Simulation summary

P2Se3 (P-3m1) by MACE-MPA-0+D3(BJ) (machine-learned potential) -> formation enthalpy 0.05 eV atom⁻¹
SrCaTi2N4 (P4mm) by HLE17 -> harmonic mean of the directional hole effective masses 0.516 m₀